Computed values

crystal, space group, system, method, remark, result
zinc blende gallium phosphide, -, "Ga-on-P antisite (GaP), charge +1, spin 3/2, about Td symmetry, nucleus: Ga with 3 P at 2.34 Å and 1 Ga at 2.54 Å, 2.54 Å from the atom with the most spin, mean of 4 alike", DFT-HSE06, the ground state is unsure; the isotropic part lacks core polarization, A_iso(⁶⁹Ga) 64.9 MHz; axial hyperfine coupling constant b of ⁶⁹Ga (with A∥ = a + 2b) 23.7 MHz
polar o-ZrO2 co-doped on the cation sublattice with Sc (3.12%) and V (3.12%), -, "fully relaxed at zero stress, one Zr30ScVO64 special quasirandom structure, uniform switching path that exchanges the polar and spacer layers", r²SCAN+rVV10, -, mean distance moved by the anions relative to the cations 0.529 Å; path-averaged effective charge of an anion -1.96 e
a free-standing (110) film of 2 cation layers cut from tetragonal (P42/nmc) ZrO2, -, "indexed on a 3.6 × 3.6 × 5.2 Å cell, in-plane lattice relaxed, with areas as cut, bare", r²SCAN+rVV10, "not checked against measurements; the film left that phase as it relaxed, and what it became depends on the search", mean QTAIM charge of the cations in cation plane 1 from the surface (top and bottom averaged) 2.61 e
reaction SiH3N(CH3)2* → N(CH3)2* + SiH3* on Si-terminated C54-TiSi2(111) precovered with 13.2 F per nm², -, surface cell area 1.36 nm², rev-vdW-DF2, "the layer has a lower arrangement that the search missed; the barrier may be too high, as the path starts above the reactants' lowest state; the surface itself rearranges; counts from the reactant's rearranged layer; the top may be too high, as its layer is in a higher form than the reactant's; the search may have missed a lower arrangement of the layer; may include a further rebuilding of the surface; the layer is metastable", transition-state N–Si bond length for the bond being broken 2.16 Å; TS imaginary mode frequency with a frozen slab (absolute value) 159 cm^-1; net Bader charge of the adsorbate at the transition state -0.18 e; ZPVE correction to the forward barrier height -0.03 eV
"elementary step AlI3* → AlI2* + I* on RhAl(110) (Al/Rh termination, PF3 precoverage 3.0 nm⁻²)", -, surface cell area 1.01 nm², RPBE//rev-vdW-DF2, "a bond is so stretched that an adsorbate may be little more than its pieces; an adsorbed state may be short-lived; it may split as it lands; the layer rearranges into a higher form than its reference, and a lower one may exist; no saddle, as the path falls straight to the products", "maximum energy along the proposed reaction path, relative to the adsorbed reactant 0.17 eV"
the gas-phase oxidative addition RuH2(PF3)3 + SiH4 → RuH3(SiH3)(PF3)3, -, -, ωB97X-D3(BJ), an atom bridges the metal and another atom in the product; the path may end in a higher isomer of the product, S(products) − S(reactants) at 298 K and 1 bar -149.2 J/(mol K); ΔZPE_rxn 8.3 kJ mol⁻¹
wurtzite aluminum nitride, -, "defect pair of a Si substitutional on Al and a Ti substitutional on Al (SiAl–TiAl), charge +1, spin 1/2, about C1 symmetry, nucleus: Si with 4 N at 1.75 to 1.78 Å, part of the defect, 3.19 Å from the atom with the most spin", DD-PBE0 on HSE06 geometries, -, site spin magnetisation (Voronoi-cell integration) 0.007 electrons
decomposition of SiHCH2CHCH2* into SiCH2CHCH2* and H* over Ni/Si-terminated NiSi(010) (lattice constants ordered b < a < c), -, -, r²SCAN+rVV10//rev-vdW-DF2, the same calculation in rev-vdW-DF2 missed its lab check, activation barrier relative to the adsorbed reactant 0.60 eV
"Si(100)-(2×1), with one Cl on each dimer atom", -, "Hf atom (in C13H17HfO; bonded to O and 10 C, and to Cl of the surface) of reacted Hf(MeCp)2Me(OMe) (split into C13H17ClHfO (with Cl from the slab, with no bond to the surface) and CH3 (on Si)), coverage 0.42 per nm²", r²SCAN ΔSCF on r²SCAN+rVV10 geometries, not checked against measurements; other products may be lower; less sure for a transition metal in a compound, core-level Hf 4f7/2 binding-energy shift (relative to Hf bonded to O and 11 C in gaseous Hf(MeCp)2Me(OMe)) 0.17 eV; initial-state part of the Hf 4f7/2 shift (relative to Hf bonded to O and 11 C in gaseous Hf(MeCp)2Me(OMe)) 1.02 eV; final-state (screening) part of the Hf 4f7/2 shift (relative to Hf bonded to O and 11 C in gaseous Hf(MeCp)2Me(OMe)) -0.85 eV
Al4 As1 Sb3, P-43m, "Li substitutional on Al (LiAl), ordered alloy", DFT-HSE06, -, full width at half maximum of the emission band at 300 K for electron capture at charge -1 0.25 eV
a-Ga-Zn-O (cation ratio Ga:Zn = 2:1), -, "O atom (bonded to 2 Ga and 1 Zn at 1.81 to 1.99 Å) (the lower in coupling of 2 such), defect-free, melt-quenched sample 6", LAK on r²SCAN geometries, "such values missed their lab check; a learned potential made the glass; the sign means little, as η is near 1", ¹⁷O quadrupole coupling constant (C_Q) -2.33 MHz
dissociation of adsorbed CH3CH2I into adsorbed C2H5 and I on F-precovered Ru(0001) (11.8 F atoms per nm²), -, surface cell area 1.02 nm², harmonic transition-state theory on rev-vdW-DF2, "this method missed its lab check on clean surfaces' barriers; the barrier may be far too high, as the path may not begin at the reactant's lowest pose; only an estimate, as no saddle converged", "log10 kf(200 °C) in s⁻¹ -7.7; log10 kf(300 °C) in s⁻¹ -4.1; log10 kf(400 °C) in s⁻¹ -1.6; log₁₀ of the reaction probability per gas-surface collision at 300 °C, without blocking by the layer -9.4"
surface reaction SiCl_ads + H_ads → HCl_ads + Si_ads on Rh(211), -, -, harmonic transition-state theory on rev-vdW-DF2, "this method missed its lab check on barriers; a lower path, on which other bonds change too, may exist; the path's real top is probably higher; probably too high; only an estimate, as no saddle converged; a reactant or product has no intact minimum", "common logarithm of the rate constant of the forward reaction in s⁻¹ per site, at 200 °C and unit coverages -16.1; common logarithm of the rate constant of the forward reaction in s⁻¹ per site, at 300 °C and unit coverages -10.6; common logarithm of the rate constant of the forward reaction in s⁻¹ per site, at 400 °C and unit coverages -6.8"
α-cristobalite SiO2(101) slab bearing 4.9 single silanols (≡Si-OH) per square nanometer of surface, -, "band of the O-H stretch of weakly hydrogen-bonded OH bonded to Si (one mode per cell) at the reacting site after the step Zn-O-H* + Hf(NMe2)4 → Zn-O-Hf(NMe2)3* + HNMe2 (earlier: ZnMe2 binds at O-H and loses Me as CH4, then H2O replaces the grafted group's Me with OH, releasing CH4), cell area 1.6 nm²", DFT-PBEsol, the product may have lower forms, bond length averaged over the stretching bonds 0.991 Å
an antiparallel bilayer of H-WTe2 on ZrS2 in AbC BaB stacking, -, "sites lettered from the bottom, anions in capitals, strained to a common lattice", rev-vdW-DF2, "not checked against measurements; rough, as the gap is nearly or fully closed; sensitive to the choice of valence shells", energy relative to AbC AcA stacking 35.78 meV per unit cell; interlayer separation measured between the facing planes of atoms 3.282 Å
Zr-N cleavage by aqueous OH⁻ etchant on surface-oxidized Zr nitride (surface cluster model ZrF3-NH2), -, "3 more waters included explicitly, 1 mol dm⁻³ etchant, proceeds by hydrolysis", ωB97M-V/SMD//B3LYP-D4, this method missed its lab check; includes the metal's uptake of water; the metal may hold too few waters, reactant complex (RC) electronic energy relative to infinitely separated reactants -263.0 kJ mol⁻¹; relative electronic energy of the Zr–N cleavage transition state (separated reactants as zero) -219.0 kJ mol⁻¹; Eel(product complex) − Eel(separated reactants) -255.5 kJ mol⁻¹